Computed values

Within r2SCAN, SrMgIn₂O₅ in C2/m is found to have an E_form of -2.35 eV/atom.